crystal & system & theory & remark & result \\
\hline
the reaction Ru(CH3C(O)CHC(CH2)O)* → Ru* + CH3C(O)CHC(CH2)O* on Ru(10-11) & - & harmonic transition-state theory on RPBE//rev-vdW-DF2 & - & log10 of the rate constant of the forward reaction in s⁻¹ at 200 °C 5.1; log10 of the rate constant of the forward reaction in s⁻¹ at 300 °C 6.5; log10 of the rate constant of the forward reaction in s⁻¹ at 400 °C 7.5; log10 k_b (s⁻¹ per site, unit coverages) at 300 °C 5.2 \\
surface reaction acac(ads) + O(ads) → CH3C(O)CHC(CH2)O(ads) + OH(ads) on Mo(111) & acac: acetylacetonate & harmonic transition-state theory on r²SCAN+rVV10//rev-vdW-DF2 & the same calculation in rev-vdW-DF2 missed its lab check on barriers & log10 of the forward reaction rate per site in s⁻¹ at unit coverages and 200 °C 5.3; log10 of the forward reaction rate per site in s⁻¹ at unit coverages and 300 °C 6.5; log10 of the forward reaction rate per site in s⁻¹ at unit coverages and 400 °C 7.4; log10 k_b (s⁻¹ per site, unit coverages) at 300 °C 7.4 \\
the reaction W(C2H5)F4* → W(C2H5)F3* + F* on W(110) & - & harmonic transition-state theory on optB88-vdW//rev-vdW-DF2 & the same calculation in rev-vdW-DF2 missed its lab check on barriers; no saddle, as the path falls straight to the products & log10 of the rate constant of the forward reaction in s⁻¹ at 200 °C 12.6; log10 of the rate constant of the forward reaction in s⁻¹ at 300 °C 12.6; log10 of the rate constant of the forward reaction in s⁻¹ at 400 °C 12.7; log10 k_b (s⁻¹ per site, unit coverages) at 300 °C 7.8 \\
dissociation of cyclo[CH(SiH2)CHCHCHCH]* into cyclo[CH(SiH)CHCHCHCH]* and H* on the Si-terminated IrSi(011) surface (axes b < a < c) & - & harmonic transition-state theory on r²SCAN+rVV10//rev-vdW-DF2 & the same calculation in rev-vdW-DF2 missed its lab check on barriers & log10 of the rate constant of the forward reaction in s⁻¹ at 200 °C 11.3; log10 of the rate constant of the forward reaction in s⁻¹ at 300 °C 11.7; log10 of the rate constant of the forward reaction in s⁻¹ at 400 °C 12.0; log10 k_b (s⁻¹ per site, unit coverages) at 300 °C 10.4 \\
the reaction Si2H6* + Br* → SiH3SiH2* + HBr* on Si-terminated hexagonal MoSi2(10-11) & - & harmonic transition-state theory on RPBE//rev-vdW-DF2 & the surface itself rearranges & log10 of the forward reaction rate per site in s⁻¹ at unit coverages and 200 °C -5.7; log10 of the forward reaction rate per site in s⁻¹ at unit coverages and 300 °C -2.6; log10 of the forward reaction rate per site in s⁻¹ at unit coverages and 400 °C -0.4 \\
dissociation of adsorbed Rh(CO) into adsorbed Rh and adsorbed CO on the Rh(111) surface at an initial oxygen coverage of 7.9 atoms/nm² & simulation cell of 1.01 nm² in the surface plane & harmonic transition-state theory on r²SCAN+rVV10//rev-vdW-DF2 & the same calculation in rev-vdW-DF2 missed its lab check on clean surfaces' barriers; the layer rearranges into a higher form than its reference, and a lower one may exist; the search may have missed a lower arrangement of the layer; the slab's lower magnetic state isn't used & log10 of the rate constant of the forward reaction in s⁻¹ at 200 °C 6.4; log10 of the rate constant of the forward reaction in s⁻¹ at 300 °C 7.5; log10 of the rate constant of the forward reaction in s⁻¹ at 400 °C 8.3; log10 k_b (s⁻¹ per site, unit coverages) at 300 °C 6.4 \\
reaction CNH2* → CNH* + H* on Si-terminated ZrSi2(021) (axes c < a < b) & - & harmonic transition-state theory on rev-vdW-DF2 & this method missed its lab check on barriers & log10 of the rate constant of the forward reaction in s⁻¹ at 200 °C 6.5; log10 of the rate constant of the forward reaction in s⁻¹ at 300 °C 7.7; log10 of the rate constant of the forward reaction in s⁻¹ at 400 °C 8.6; log10 k_b (s⁻¹ per site, unit coverages) at 300 °C 4.3 \\
*POF3 → *PF2O + *F over Ir(111) & - & harmonic transition-state theory on RPBE//rev-vdW-DF2 & the reactant is unbound in this method, so this means little & log10 of the rate constant of the forward reaction in s⁻¹ at 200 °C 8.8; log10 of the rate constant of the forward reaction in s⁻¹ at 300 °C 9.5; log10 of the rate constant of the forward reaction in s⁻¹ at 400 °C 10.0 \\
the reaction SiHI2* → SiHI* + I* on Si-terminated MnP-type RhSi(011) (axes b < a < c) & - & harmonic transition-state theory on rev-vdW-DF2 & this method missed its lab check on barriers & log10 of the rate constant of the forward reaction in s⁻¹ at 200 °C 12.4; log10 of the rate constant of the forward reaction in s⁻¹ at 300 °C 12.5; log10 of the rate constant of the forward reaction in s⁻¹ at 400 °C 12.5; log10 k_b (s⁻¹ per site, unit coverages) at 300 °C 9.6 \\
the reaction SiH2CH3* → CH3* + SiH2* on Ru/Si-terminated CsCl-type RuSi(110) & - & harmonic transition-state theory on optB88-vdW//rev-vdW-DF2 & the same calculation in rev-vdW-DF2 missed its lab check on barriers & log10 of the rate constant of the forward reaction in s⁻¹ at 200 °C -0.5; log10 of the rate constant of the forward reaction in s⁻¹ at 300 °C 1.8; log10 of the rate constant of the forward reaction in s⁻¹ at 400 °C 3.4; log10 k_b (s⁻¹ per site, unit coverages) at 300 °C 9.2 \\
the reaction Ti(CH3)Cl2* → Ti(CH3)Cl* + Cl* on Al-terminated Al3Ti(110) & - & harmonic transition-state theory on rev-vdW-DF2 & this method missed its lab check on barriers; no saddle was found on the path & log10 of the rate constant of the forward reaction in s⁻¹ at 200 °C 9.8; log10 of the rate constant of the forward reaction in s⁻¹ at 300 °C 10.6; log10 of the rate constant of the forward reaction in s⁻¹ at 400 °C 11.1; log10 k_b (s⁻¹ per site, unit coverages) at 300 °C 13.1 \\
reaction Ti(CH3CH(CH3)O)* → Ti(CH3C(CH3)O)* + H* on Si-terminated C49-TiSi2(021) (axes a < c < b) & - & harmonic transition-state theory on optB88-vdW//rev-vdW-DF2 & the same calculation in rev-vdW-DF2 missed its lab check on barriers; the barrier may be too low, as DFT didn't follow the whole path & log10 of the rate constant of the forward reaction in s⁻¹ at 200 °C 3.8; log10 of the rate constant of the forward reaction in s⁻¹ at 300 °C 5.4; log10 of the rate constant of the forward reaction in s⁻¹ at 400 °C 6.5; log10 k_b (s⁻¹ per site, unit coverages) at 300 °C 7.9 \\